Task: estimate the HSE06 ΔSCF on r2SCAN+rVV10 geometries result for a surface O atom (bonded to H and 2 La, and to Zr of the adsorbate; donating an H bond to O; level with the adsorbate-free surface's top heavy atom; one of 2 alike) beside the adsorbed product of the step O-H* + ZrCl4 → O-ZrCl3* + HCl on La2O3(0001) (hexagonal, hydroxylated, 10.0 OH/nm²) (coverage 0.83 per nm²) (remark: its lab check passed, but had no case like this; one of several forms of this termination; the surface is metastable, as it has a lower form; the substrate's O line converged slowly; the product may have lower forms; a little less sure, as it converged slowly).
Answer: O 1s binding energy shift relative to the substrate peak 2.63 eV

Q: What does LAK ΔSCF on r2SCAN geometries give for an O atom (neighbours Zn at 1.90 Å (which has 4 O), Zn at 1.97 Å (4 O), In at 2.11 Å (6 O)) in amorphous In-Ga-Zn oxide (In:Ga:Zn = 1:3:6) (defect-free, quenched sample 8) (remark: not checked against measurements; a learned potential made the glass)?
A: The O 1s binding energy relative to the average for oxygen in the defect-free film is -1.02 eV.

Q: What does LAK ΔSCF on r2SCAN geometries give for the O atom (of those within 4 Å) whose 1s level changes most at an O vacancy holding one H (charge +1) in amorphous In-Ga oxide (In:Ga = 2:1) (remark: not checked against measurements; a learned potential made the glass; without the cell's charged background, about 0.2 eV higher per unit of positive charge; some sites aren't minima in HSE06; some sites include a lasting rearrangement of the glass)?
A: The average O 1s binding energy shift of the 3 O atoms coordinated by 4 In, with respect to the O average in the defect-free film is 0.28 eV.

Task: estimate the HSE06 ΔSCF on r2SCAN+rVV10 geometries result for an O atom (in C2H8NOSn; bonded to H and Sn) of the adsorbed product of the step (O)2Sn(NMe2)2* + H2O → (O)2Sn(NMe2)(OH)* + HNMe2 (earlier: Sn(NMe2)4 binds at O-H and loses NMe2 as HNMe2, then the grafted group loses NMe2 as HNMe2 to another O-H) on rutile SnO2(110) hydroxylated to 4.7 terminal OH and 4.7 bridging OH per nm² (coverage 0.78 per nm²) (remark: not checked against measurements; one NMe2 had taken a further hydrogen beforehand, which the equation doesn't show; the product may have lower forms).
Answer: O 1s CLS relative to O coordinated to 2 H in an isolated H2O molecule -2.85 eV

Q: What does r2SCAN ΔSCF give for an O atom (neighbours In at 2.07 Å (which has 5 O), In at 2.21 Å (6 O), In at 2.26 Å (6 O), In at 2.51 Å (5 O); 2.67 Å from the defect) at an O vacancy (charge 0; the missing O was bonded to 4 In; nearest metals In at 1.4 Å, In at 2.0 Å, In at 2.4 Å, In at 2.5 Å and Zn at 3.3 Å) in amorphous InZnO_x (In/Zn = 1/1) (remark: not checked against measurements; a learned potential made the glass)?
A: The O 1s binding energy relative to the average for oxygen in the defect-free film is -0.24 eV.

Task: estimate the HSE06 ΔSCF result for an O atom (bonded to 2 Si at 1.64 Å with an angle of 123°; 5.3 Å from the defect's centre; 3.8 Å into the amorphous SiO2 from the interface) at interstitial H (charge +1; at the interface) in a stack of SiO2/4H-SiC(11-20) structure after nitridation (remark: atoms' shifts narrowly missed their lab check; one small model of the interface).
Answer: O 1s binding energy shift with respect to the same atom without the defect 0.36 eV

Task: estimate the HSE06 ΔSCF on r2SCAN geometries result for an O atom (of a hydroxyl; neighbours Zn at 1.98 Å (which has 4 O), In at 2.17 Å (6 O), Zn at 2.19 Å (5 O); H at 1.013 Å; 1.01 Å from the defect) at interstitial H (charge +1; as a hydroxyl; nearest metals Zn at 2.4 Å, Zn at 2.5 Å, In at 2.5 Å, Ga at 2.7 Å and In at 2.7 Å) in amorphous In-Ga-Zn-O (In:Ga:Zn = 2:1:3) (remark: a learned potential made the glass; includes a lasting rearrangement of the glass; without the cell's charged background, about 0.2 eV higher per unit of positive charge).
Answer: O 1s binding energy relative to the average for oxygen in the defect-free film 0.74 eV

Task: estimate the HSE06 ΔSCF result for an O atom (bonded to 2 Si at 1.60 to 1.66 Å with an angle of 136°; 3.3 Å from the defect's centre; 0.6 Å into the Si from the interface) at a Si dangling bond (backed by three Si, a model of the Pb1 centre) with P in place of the Si (charge 0; 0.6 Å into the Si from the interface) in a stack of SiO2 on Si(001) (remark: atoms' shifts narrowly missed their lab check; one small model of the interface).
Answer: O 1s binding energy shift with respect to the same atom without the defect 0.06 eV

Task: estimate the LAK ΔSCF on r2SCAN geometries result for an O atom (neighbours Ga at 1.90 Å (which has 4 O), Ga at 1.94 Å (3 O), Zn at 2.09 Å (4 O), In at 2.12 Å (6 O); 2.84 Å from the defect) at an O vacancy holding one H (charge -1; as H on metal; the missing O was bonded to 1 In, 1 Ga and 1 Zn; nearest metals In at 1.7 Å, Ga at 1.8 Å, Ga at 2.7 Å, Ga at 3.1 Å and In at 3.7 Å) in amorphous In-Ga-Zn-O (In:Ga:Zn = 3:2:1) (remark: not checked against measurements; a learned potential made the glass; metals trap two of the electrons, and in HSE06 such forms are almost never as stable as charge +1; includes a lasting rearrangement of the glass; without the cell's charged background, about 0.2 eV higher per unit of positive charge).
Answer: O 1s binding energy relative to the average for oxygen in the defect-free film 0.76 eV

Task: estimate the PBEsol ΔSCF on r2SCAN geometries result for the Ga_Si-K_i complex in alpha-quartz silica [P3_221] (charge 0, atom: O with 1 Si at 1.59 Å, 1 Ga at 1.85 Å and 1 K at 2.38 Å, 1.8 Å from the defect) (remark: such values missed their lab check).
Answer: O 1s BE shift vs. pristine crystal -1.20 eV

Q: What does r2SCAN ΔSCF on HSE06 geometries give for an O atom (bonded to 3 Si at 1.78 to 1.82 Å; 4.5 Å from the defect's centre; 5.6 Å into the amorphous SiO2 from the interface) at an O vacancy (charge +2; 4.3 Å into the amorphous SiO2 from the interface) in a stack of SiO2/GaN(1-100) stack (remark: atoms' shifts narrowly missed their lab check; one small model of the interface; not converged with the cell's size)?
A: The O 1s binding energy shift with respect to the same atom without the defect is 2.95 eV.

Task: estimate the HSE06 ΔSCF on r2SCAN geometries result for the F_O-Va_O complex in romarchite (tin monoxide) (charge +1, atom: O with 4 Sn at 2.15 to 2.26 Å, 2.7 Å from the defect) (remark: such values missed their lab check).
Answer: O 1s BE shift vs. pristine crystal 0.29 eV

Q: What does PBEsol ΔSCF on HSE06 geometries give for an O atom (bonded to 2 Si at 1.61 to 1.64 Å with an angle of 147°; 2.4 Å from the defect's centre; 0.6 Å into the amorphous Si4O5N2 from the interface) at a regular Si-Si bond with added F (charge 0; spin moment 1 μB; 0.9 Å into the Si from the interface) in a stack of Si4O5N2/Si(001) (remark: atoms' shifts narrowly missed their lab check; one small model of the interface; the mean of any spin-split line; a bond of the stack has broken)?
A: The core-level shift (CLS) of O 1s from its mean binding energy inside the pristine (defect-free) amorphous Si4O5N2 is -0.80 eV.

Q: What does HSE06 ΔSCF on r2SCAN geometries give for an O atom (of a hydroxyl; neighbours Ga at 1.97 Å (which has 5 O), Ga at 2.10 Å (5 O), Ga at 2.23 Å (5 O); H at 0.964 Å; 0.96 Å from the defect) at interstitial H (charge -1; as a hydroxyl; nearest metals Ga at 2.6 Å, Ga at 2.6 Å, Ga at 2.7 Å, Ga at 2.8 Å and Ga at 3.0 Å) in amorphous In-Ga oxide (In:Ga = 1:5) (remark: a learned potential made the glass; metals trap two of the electrons, and in HSE06 such forms are almost never as stable as charge +1; includes a lasting rearrangement of the glass; without the cell's charged background, about 0.2 eV higher per unit of positive charge)?
A: The O 1s binding energy relative to the average for oxygen in the defect-free film is 1.48 eV.

Q: What does HSE06 ΔSCF on r2SCAN+rVV10 geometries give for an O atom (bonded to H and C, and to Hf of the surface; donating an H bond to O) of intact adsorbed iPrOH on hydroxylated m-HfO2(-111) termination (per nm²: 2.3 terminal OH, 2.3 μ-OH, 2.3 H2O) (coverage 0.76 per nm²) (remark: not checked against measurements)?
A: The O 1s XPS binding-energy shift w.r.t. O bonded to H and C in gas-phase (CH3)2CHOH is -0.45 eV.

Task: estimate the PBEsol ΔSCF on r2SCAN geometries result for Cd_Ge in rutile germanium dioxide (charge -2, atom: O with 2 Ge at 1.79 to 1.80 Å and 1 Cd at 2.14 Å, 2.1 Å from the defect) (remark: such values missed their lab check).
Answer: O 1s BE shift vs. pristine crystal -1.60 eV

Task: estimate the RPBE ΔSCF on r2SCAN+rVV10 geometries result for an O atom (in C4H10AlO; bonded to C and Al, and to Pt of the surface) of the adsorbed product of the step AlMe2(OiPr) → AlMe(OiPr)* + Me* on bare (111)-oriented platinum surface (coverage 0.94 per nm²) (remark: not checked against measurements; the program warned about the relaxation's electronic state; the product may have lower forms).
Answer: core-level O 1s binding-energy shift (relative to O bonded to C and Al in gaseous AlMe2(OiPr), after adding the adsorbate-free surface's work function) -0.62 eV

Task: estimate the HSE06 ΔSCF result for an O atom (bonded to 1 Fe at 2.07 Å and 3 In at 2.16 to 2.20 Å; bonded to the added Fe; 5.1 Å into the bixbyite In2O3 from the interface) at Fe on In's site with added H (charge +1; spin moment 5 μB; 3.8 Å into the bixbyite In2O3 from the interface) in a stack of bixbyite-In2O3(001)/a-Al2O3 heterostructure (remark: atoms' shifts narrowly missed their lab check; one small model of the interface; the mean of any spin-split line).
Answer: O 1s binding energy shift with respect to the same atom without the defect 0.50 eV

Q: What does HSE06 ΔSCF on r2SCAN geometries give for a hydroxyl's O at interstitial H (charge +1) in amorphous In-Ga-Zn-O (In:Ga:Zn = 1:2:1) (remark: a learned potential made the glass; without the cell's charged background, about 0.2 eV higher per unit of positive charge; some sites include a lasting rearrangement of the glass)?
A: The average O 1s binding energy shift of 32 sites with respect to the O average in the defect-free film is 1.51 eV, the lowest O 1s core-level shift among 32 sites, relative to the mean O 1s binding energy of the defect-free film is 0.75 eV, the maximum ΔE_B(O 1s) over 32 sites, referenced to the mean for O in the defect-free film is 2.39 eV, the average O 1s binding energy shift of the 8 O atoms coordinated by 2 Ga, with respect to the O average in the defect-free film is 1.82 eV, the mean core-level binding-energy shift ΔE_B of O 1s (5 sites bonded to 1 Ga and 1 Zn, zero at the O average of the defect-free film) is 1.46 eV and the mean core-level binding-energy shift ΔE_B of O 1s (3 sites bonded to 2 In and 1 Zn, zero at the O average of the defect-free film) is 1.35 eV.

Task: estimate the r2SCAN ΔSCF result for an O atom (neighbours Ga at 1.90 Å (which has 5 O), In at 2.06 Å (5 O), In at 2.12 Å (6 O); 2.75 Å from the defect) at interstitial H (charge -1; as H on metal; nearest metals In at 1.8 Å, In at 2.0 Å, Ga at 2.9 Å, In at 3.1 Å and In at 3.3 Å) in amorphous InGaO_x (In/Ga = 3/1) (remark: not checked against measurements; a learned potential made the glass; usually not the lowest form at this charge; without the cell's charged background, about 0.2 eV higher per unit of positive charge).
Answer: O 1s binding energy relative to the average for oxygen in the defect-free film 0.05 eV

Q: What does HSE06 ΔSCF give for an O atom (bonded to 3 Al at 1.75 to 1.88 Å; 4.2 Å from the defect's centre; 5.3 Å into the amorphous Al2O3 from the other interface) at interstitial H (charge +1; 5.1 Å into the amorphous Al2O3 from the interface) in a stack of a-Al2O3/a-SiO2 stack (remark: atoms' shifts narrowly missed their lab check; one small model of the interface; includes a wider rearrangement of the stack)?
A: The O 1s binding energy shift with respect to the same atom without the defect is 0.41 eV.

Q: What does r2SCAN ΔSCF on r2SCAN+rVV10 geometries give for an O atom (bonded to C, and to In of the surface; accepting an H bond from O) of intact adsorbed acetylacetone (enol) on pristine bixbyite-type In2O3(111) (coverage 0.56 per nm²) (remark: not checked against measurements; at best metastable, as a reacted form is lower)?
A: The O 1s core-electron binding energy (CEBE) shift referenced to O attached to C in an isolated Hacac molecule is -0.99 eV, the initial-state part of the O 1s shift (relative to O bonded to C in gaseous Hacac) is 0.37 eV and the final-state effect on the O 1s binding-energy shift with respect to O bonded to C in gaseous acetylacetone is -1.36 eV.

Q: What does r2SCAN ΔSCF give for the N_O-Va_O complex in zircon-type ZrSiO4 (charge +3, atom: O with 1 N at 1.56 Å, 1 Si at 1.72 Å and 1 Zr at 2.18 Å, 1.6 Å from the defect) (remark: such values missed their lab check)?
A: The O 1s BE shift vs. pristine crystal is 2.95 eV, the initial-state contribution to the O 1s core-level shift relative to the perfect crystal is 3.25 eV and the core-hole screening component of the oxygen 1s XPS chemical shift vs. the defect-free crystal is -0.30 eV.

Q: What does HSE06 ΔSCF on r2SCAN geometries give for the O atom (of those within 4 Å) whose 1s level changes most at interstitial H (charge -1) in amorphous InZnO_x (In/Zn = 1/3) (remark: not checked against measurements; a learned potential made the glass; without the cell's charged background, about 0.2 eV higher per unit of positive charge; some sites may ionize in a larger cell; some sites aren't minima in HSE06; some sites include a lasting rearrangement of the glass; most sites probably have a lower form)?
A: The average O 1s binding energy shift of 28 sites with respect to the O average in the defect-free film is -0.40 eV, the lowest O 1s core-level shift among 28 sites, relative to the mean O 1s binding energy of the defect-free film is -0.97 eV, the maximum ΔE_B(O 1s) over 28 sites, referenced to the mean for O in the defect-free film is 0.59 eV, the mean core-level binding-energy shift ΔE_B of O 1s (7 sites bonded to 2 In and 2 Zn, zero at the O average of the defect-free film) is -0.43 eV, the mean core-level binding-energy shift ΔE_B of O 1s (13 sites bonded to 1 In and 3 Zn, zero at the O average of the defect-free film) is -0.31 eV and the average O 1s binding energy shift of the 5 O atoms coordinated by 4 Zn, with respect to the O average in the defect-free film is -0.45 eV.

Q: What does HSE06 ΔSCF on r2SCAN geometries give for an O atom (neighbours In at 2.10 Å (which has 5 O), In at 2.14 Å (5 O), In at 2.20 Å (5 O), In at 2.55 Å (7 O)) in amorphous In-Zn oxide (In:Zn = 5:1) (defect-free, quenched sample 3) (remark: not checked against measurements; a learned potential made the glass)?
A: The O 1s binding energy relative to the average for oxygen in the defect-free film is 0.11 eV.

Q: What does r2SCAN ΔSCF give for an O atom (bonded to 2 Hf at 1.95 to 1.99 Å and 1 W at 2.15 Å; 2.0 Å from the defect's centre; 2.2 Å into the monoclinic HfO2(010) from the electrode's outer plane) at an O vacancy (3.9 Å into the monoclinic HfO2(010) from the electrode's outer plane) in a stack of W(110)–monoclinic HfO2(010)–W(110) junction with O added at an areal density of 5.6 nm⁻² (remark: atoms' shifts narrowly missed their lab check; one small model of the interface; includes a wider rearrangement of the stack; the shift's zero is unsure by a few tenths of an eV)?
A: The O 1s CLS vs. the average BE 3–5.5 Å from the metal in defect-free m-HfO2(010) is -0.27 eV.

Task: estimate the HSE06 ΔSCF on r2SCAN geometries result for an O atom (neighbours Zn at 1.88 Å (which has 4 O), Zn at 1.93 Å (3 O), In at 2.03 Å (5 O); 2.92 Å from the defect) at an O vacancy holding one H (charge -1; as H on metal; the missing O was bonded to 2 In and 2 Zn; nearest metals In at 2.0 Å, Zn at 2.0 Å, In at 2.1 Å, Zn at 2.3 Å and Ga at 3.4 Å) in amorphous In-Ga-Zn-O (In:Ga:Zn = 2:1:2) (remark: not checked against measurements; a learned potential made the glass; it may ionize in a larger cell; metals trap two of the electrons, and in HSE06 such forms are almost never as stable as charge +1; without the cell's charged background, about 0.2 eV higher per unit of positive charge).
Answer: O 1s binding energy relative to the average for oxygen in the defect-free film -0.78 eV

Task: estimate the PBEsol ΔSCF on r2SCAN+rVV10 geometries result for an O atom (in C5HF6O2; bonded to C, and to Zn of the surface) of reacted hexafluoroacetylacetone (enol) (split into C5HF6O2 (on Zn) and H (on O)) on fluorinated wurtzite ZnO(10-10) with 11.9 F per nm² (coverage 0.75 per nm²) (remark: not checked against measurements; the surface is metastable, as it has a lower form; other products may be lower).
Answer: ΔE_B(O 1s) vs. O bonded to C in gas-phase Hhfac -0.80 eV

Task: estimate the LAK ΔSCF on r2SCAN geometries result for an O atom (neighbours Ga at 1.81 Å (which has 4 O), Zn at 1.91 Å (4 O), In at 2.24 Å (5 O); 3.52 Å from the defect) at an O vacancy holding one H (charge -1; as H on metal; the missing O was bonded to 2 In and 2 Zn; nearest metals In at 1.7 Å, In at 2.1 Å, Zn at 2.3 Å, Zn at 2.3 Å and In at 3.2 Å) in amorphous In-Ga-Zn oxide (In:Ga:Zn = 4:2:3) (remark: not checked against measurements; a learned potential made the glass; metals trap two of the electrons, and in HSE06 such forms are almost never as stable as charge +1; without the cell's charged background, about 0.2 eV higher per unit of positive charge).
Answer: O 1s binding energy relative to the average for oxygen in the defect-free film -0.32 eV

Q: What does HSE06 ΔSCF on r2SCAN geometries give for an O atom (neighbours Zn at 1.89 Å (which has 5 O), Zn at 1.98 Å (2 O), Zn at 2.01 Å (5 O), In at 2.16 Å (6 O); 3.8 Å from the defect) at an O vacancy holding one H (charge -1; as H on metal; the missing O was bonded to 5 Zn; nearest metals Zn at 1.8 Å, Zn at 1.9 Å, Zn at 2.1 Å, Zn at 2.2 Å and Zn at 2.3 Å) in amorphous InZnO_x (In/Zn = 1/2) (remark: not checked against measurements; a learned potential made the glass; it may ionize in a larger cell; metals trap two of the electrons, and in HSE06 such forms are almost never as stable as charge +1; without the cell's charged background, about 0.2 eV higher per unit of positive charge)?
A: The O 1s binding energy relative to the average for oxygen in the defect-free film is -0.47 eV.

Q: What does HSE06 ΔSCF give for an O atom (bonded to 3 Al at 1.71 to 1.86 Å; 5.0 Å from the defect's centre; 5.1 Å into the amorphous Al2O3 from the interface at the Ga face (0001) of Al0.25Ga0.75N) at an O vacancy (charge 0; 3.6 Å into the amorphous Al2O3 from the interface at the Ga face (0001) of Al0.25Ga0.75N) in a stack of Al2O3 on Al0.25Ga0.75N(0001) (remark: atoms' shifts narrowly missed their lab check; one small model of the interface; the glass has partly ordered)?
A: The core-level shift (CLS) of O 1s from its mean binding energy inside the pristine (defect-free) amorphous Al2O3 is -0.45 eV.

Task: estimate the PBEsol ΔSCF on r2SCAN+rVV10 geometries result for an O atom (bonded to C, and to C of the surface; accepting an H bond from O) of intact adsorbed acetylacetone (enol) on bare diamond(100), with symmetric dimers (2×1) (coverage 0.99 per nm²) (remark: not checked against measurements; at best metastable, as a reacted form is lower).
Answer: O 1s core-electron binding energy (CEBE) shift referenced to O attached to C in an isolated Hacac molecule 0.77 eV